Simulation summary

Ga3Hf10Sb3 (space group P-62m), (10-12) face | r²SCAN | E_vac − E_F: 4.07 eV
fcc La (space group Fm-3m), (311) surface | r2SCAN+rVV10 | E_vac − E_F: 3.02 eV; vs experiment: La (A3 (hexagonal), P63/mmc): work function 3.3 eV (thermionic emission)
Ge3ThTi (space group P63/mmc), (11-20) face | r²SCAN | E_vac − E_F: 4.42 eV
TlCu4Te3 (space group Pmmm), (001) surface | r²SCAN | E_vac − E_F: 3.68 eV
Al12Mg16Th (space group I-43m), (110) face | r²SCAN | E_vac − E_F: 3.76 eV
La5Sb4Te (space group Immm), (103) surface | r2SCAN+rVV10 | E_vac − E_F: 3.41 eV
CrHfSi (space group Pnma), (101) face | r²SCAN | E_vac − E_F: 3.86 eV
VFe (space group Pm-3m), (210) surface | r²SCAN | E_vac − E_F: 4.03 eV